Simulation summary

- the gas-phase dissociative electron attachment e⁻ + GeCl(OEt) → Ge(OEt)⁻ + Cl: PBE0-D3(BJ)//ωB97X-D3(BJ) (remark: not checked against measurements) thermodynamic threshold (T = 0 K) 3.55 eV
- the gas-phase dissociative ionization e⁻ + CoH(CO)2 → CoH(CO)⁺ + CO + 2 e⁻: B2GP-PLYP-D3(BJ)//ωB97X-D3(BJ) (remark: not checked against measurements; a ground state's spin is unsure) thermodynamic threshold (T = 0 K) 9.54 eV
- the gas-phase ion-pair formation e⁻ + Co(EtCp)H → Co(EtCp)⁺ + H⁻ + e⁻: ωB97M-V//ωB97X-D3(BJ) (remark: not checked against measurements) thermodynamic threshold (T = 0 K) 8.76 eV
- neutral loss of NH<sub>2</sub> on electron ionization of gaseous GeCl(NH<sub>2</sub>)<sub>3</sub> (products: GeCl(NH<sub>2</sub>)<sub>2</sub>⁺ + NH<sub>2</sub> + 2 e⁻): PBE0-D3(BJ)//ωB97X-D3(BJ) (remark: not checked against measurements) thermodynamic threshold (T = 0 K) 10.43 eV